{"compound": "B4 Ir4 La1", "space_group": "P4₂/n, no. 86", "system": "(130) surface plane, terminated by B over B and Ir", "method": "DFT (r2SCAN)", "mean of the two principal surface stresses (tension positive) [N/m]": 1.3}
{"compound": "As1 Be2 Ge2 P3", "space_group": "C2, no. 5", "system": "Al incorporated on the Be sublattice", "method": "hybrid DFT (HSE06)", "charge-state transition level (+/0) referenced to the VBM [eV]": 1.44, "charge-state transition level (+/0) under the CBM [eV]": 0.04}
{"compound": "N8 Sc5 Ti3", "space_group": "R3̄m, no. 166", "system": "(011̄2) surface plane, terminated by Sc₃TiN₄ over Sc₂Ti₂N₄", "method": "DFT (r2SCAN)", "work function φ [eV]": 2.3}
{"compound": "rock-salt PbSe", "space_group": "Fm3̄m, no. 225", "system": "Pb-on-Se antisite defect", "method": "r2SCAN+rVV10 with HSE06 band edges", "charge-state transition level (+/0) referenced to the VBM [eV]": 0.33, "charge-state transition level (+/0) under the CBM [eV]": 0.39, "charge-state transition level (0/-) referenced to the VBM [eV]": 0.49, "charge-state transition level (0/-) under the CBM [eV]": 0.23, "charge-state transition level (-/2-) referenced to the VBM [eV]": 0.50, "charge-state transition level (-/2-) under the CBM [eV]": 0.22}
{"compound": "CdGa4P4S", "space_group": "R3m", "system": "(11-20) surface, ending in CdGa4P4S over CdGa4P4S, from the bulk band edges", "method": "DFT (r2SCAN)", "conduction band minimum below the vacuum level [eV]": 3.6}
{"compound": "Cd3 Mg2 S4 Te1", "space_group": "I4̄m2, no. 119", "system": "self-localized electron", "method": "r2SCAN+rVV10", "remark": "no self-trapped carrier was found", "energy gain upon self-trapping [eV]": 0.00}
{"compound": "Ga1 La3 O6", "space_group": "Cmc2₁, no. 36", "system": "Dy incorporated on the La sublattice, 8b (0.19, 0.39, 0.04)", "method": "r2SCAN with HSE06 band edges", "remark": "further charges may be stable", "number of unpaired spins in the +2 charge state (4f electrons not counted)": 0.00, "number of unpaired spins in the +1 charge state (4f electrons not counted)": 1, "number of unpaired spins in the 0 charge state (4f electrons not counted)": 0.00}
{"compound": "Mg3 Rh2 Sc3", "space_group": "P6̄2m, no. 189", "system": "(112̄0) surface plane, terminated by half a plane of Sc over Mg", "method": "DFT (r2SCAN)", "work function φ [eV]": 3.4}
{"compound": "C₁₀H₈Cl₂N₂OPb", "space_group": "C2, no. 5", "system": "(101) surface plane, terminated by H over H and HCl, from the bulk band edges", "method": "hybrid DFT (HSE06)", "conduction band minimum below the vacuum level [eV]": 3.1}
{"compound": "O9 P2 Sr2 Ti1", "space_group": "Cc, no. 9", "system": "Ti-on-Sr antisite defect, crystallographic site 4a located at 0, 0.38, 0.5", "method": "r2SCAN with HSE06 band edges", "remark": "further charges may be stable", "zero-phonon energy for hole capture at a centre of charge +1 [eV]": 2.61, "Franck–Condon shift for hole capture at charge +1 [eV]": 1.13, "average phonon energy ⟨ħω⟩ for hole trapping at a defect of charge +1 [meV]": 76, "lower limit of the Huang-Rhys parameter for hole capture at q = +1": 14.8, "classical hole capture barrier (q = +1) [eV]": 0.48, "emission peak energy for radiative hole capture in charge state +1 [eV]": 1.47}
{"compound": "YSi3N5", "space_group": "P212121", "system": "interstitial Si", "method": "r2SCAN with HSE06 band edges", "emission FWHM at room temperature for electron capture in charge state +2 [eV]": 0.63}
{"compound": "Ag2HgGeS4", "space_group": "Pc", "system": "interstitial H", "method": "r2SCAN with HSE06 band edges", "charge-state transition level (+/0) referenced to the VBM [eV]": 1.52, "charge-state transition level (+/0) under the CBM [eV]": 0.01}
{"compound": "Sr2ZnSi2O7", "space_group": "P-421m", "system": "(101) surface, ending in O (out of SiO3) over Sr, SiO2 (out of SiO3) and ZnO", "method": "DFT (r2SCAN)", "γ_surf [J/m²]": 1.0}
{"compound": "C₂H₁₀AlB₅N₂O₁₀", "space_group": "Pc, no. 7", "system": "(100) surface plane, terminated by O over BO, from the bulk band edges", "method": "r2SCAN+rVV10", "IP [eV]": 8.7}
{"compound": "As1 Cs3 S4", "space_group": "Pnma, no. 62", "system": "self-localized electron", "method": "r2SCAN+rVV10", "energy gain upon self-trapping [eV]": 0.60, "energy level below the conduction band minimum [eV]": 1.52, "distortion energy E_dist [eV]": 0.92, "hopping activation energy Ea [eV]": 0.35}
{"compound": "alpha-YAl₃", "system": "neutral Al vacancy, under aluminum-rich conditions", "method": "DFT (r2SCAN)", "ΔEf [eV]": 1.7}
{"compound": "Co1 F6 Zn1", "space_group": "R3̄, no. 148", "system": "(101̄1) surface plane, terminated by half a plane of Zn over F", "method": "r2SCAN+U", "Zn surface-atom displacement along the outward normal, referenced to the slab center [angstrom]": -1.55}
{"compound": "Ir1 Si1 Zr1", "space_group": "Pnma, no. 62", "system": "(001) surface plane, terminated by Zr over Si", "method": "DFT (r2SCAN)", "mean of the two principal surface stresses (tension positive) [N/m]": 3.1}
{"compound": "4H-SiC", "space_group": "P6₃mc, no. 186", "system": "Ba incorporated on the Si sublattice, crystallographic site 2a located at 0, 0, 0", "method": "DD-RSH-CAM", "charge-state transition level (-/2-) referenced to the VBM [eV]": 2.12, "charge-state transition level (-/2-) under the CBM [eV]": 1.23}
{"compound": "wurtzite BeO", "system": "diffusion of interstitial F, 1- charge state", "method": "DFT (r2SCAN)", "remark": "this method missed its lab check", "ΔEm for migration in the (0 0 1) plane [eV]": 0.53}
{"compound": "Hf1 O6 Sr4", "space_group": "R3̄c, no. 167", "system": "(022̄1) surface plane, terminated by O (out of Sr₂O₂) over O and Sr, from the bulk band edges", "method": "DFT (r2SCAN)", "conduction band minimum below the vacuum level [eV]": 0.1}
{"compound": "Cu5V2O10", "space_group": "P21/c", "method": "DFT (r2SCAN)", "computed minimum direct band gap [eV]": 1.03}
{"compound": "Na2O2", "space_group": "P-62m", "system": "(10-10) surface, ending in Na over 2 O, Na and Na2O2", "method": "DFT (r2SCAN)", "occupied surface-state energy referenced to the valence band top [eV]": 0.93, "mean of the two principal surface stresses (tension positive) [N/m]": -0.7}
{"compound": "cubic Sc2O3", "space_group": "Ia-3", "system": "C on O's site", "method": "DD-RSH-CAM", "charge-state transition level (4+/3+) referenced to the VBM [eV]": 3.53, "charge-state transition level (4+/3+) under the CBM [eV]": 3.76, "charge-state transition level (3+/2+) referenced to the VBM [eV]": 3.60, "charge-state transition level (3+/2+) under the CBM [eV]": 3.68, "charge-state transition level (2+/+) referenced to the VBM [eV]": 4.00, "charge-state transition level (2+/+) under the CBM [eV]": 3.29}
{"compound": "Bi1 I1 O3 Te1", "space_group": "P2₁/c, no. 14", "system": "(100) surface plane, terminated by I over Te", "method": "r2SCAN+rVV10", "I surface-atom displacement along the outward normal, referenced to the slab center [angstrom]": 0.02}
{"compound": "h-YInO₃", "system": "In vacancy", "method": "r2SCAN with HSE06 band edges", "ZPL position for electron capture by a center of charge -2 [eV]": 1.30, "Franck–Condon relaxation energy on electron trapping by the -2 charge state [eV]": 1.04, "mean phonon energy Eph for capture of an electron by the -2 charge state [meV]": 45, "S (Huang–Rhys, lower bound) for e⁻ capture at q = -2": 23.1, "classical ΔEb for nonradiative electron capture at charge -2 [eV]": 0.02}
{"compound": "Al1 Cu1 Se1 Te1", "space_group": "Cc, no. 9", "system": "Cu-on-Al antisite defect", "method": "r2SCAN with HSE06 band edges", "remark": "further charges may be stable", "charge-state transition level (-/2-) referenced to the VBM [eV]": 1.28, "charge-state transition level (-/2-) under the CBM [eV]": 0.88}
{"compound": "Se3 Zr1", "space_group": "Cmcm, no. 63", "system": "(130) surface plane, terminated by Se over Se and ZrSe", "method": "r2SCAN+rVV10", "γ_surf [J/m²]": 0.3}
{"compound": "grossite CaAl₄O₇", "system": "(100) surface plane, terminated by half a plane of CaO over AlO₂, from the bulk band edges", "method": "DFT (r2SCAN)", "conduction band minimum below the vacuum level [eV]": 1.4}
{"compound": "NbSbF10", "space_group": "P-1", "system": "(010) surface, ending in F over F and F, from the bulk band edges", "method": "r2SCAN+rVV10", "conduction band minimum below the vacuum level [eV]": 5.5}
{"compound": "rhombohedral Al₄C₃", "space_group": "R3̄m, no. 166", "system": "Ti incorporated on the Al sublattice, Wyckoff position 6c at (0, 0, 0.13)", "method": "r2SCAN with HSE06 band edges", "remark": "further charges may be stable", "unpaired electron count at charge +1": 0.00, "unpaired electron count at charge 0": 1}
{"compound": "Be1 Cd4 Se5", "space_group": "I4̄, no. 82", "system": "Li incorporated on the Cd sublattice, defect formation energy minimized over growth conditions", "method": "r2SCAN+rVV10 with HSE06 band edges", "defect formation energy E^f for a mid-gap Fermi level [eV]": 0.20}